[DFT-r2SCAN] FeNi₃S₄ (P4̄3m) (remark: doubtful: it includes the strain energy of another functional's geometry): energy of formation = -0.5 eV per atom
[MACE-MPA-0 (machine-learned potential)] Rh6PtCu (C2/m): volume = 14 Å³ per atom
[r2SCAN+D3(BJ)-ATM] C₄H₁₂F₄O₂Se₂Sn₂ (P1̄), under an applied pressure of 2 GPa: hole mass (harmonic mean over directions) = 1.913 m_e
[rev-vdW-DF2] TaOBr₃ (Aem2): volume = 32 Å³ per atom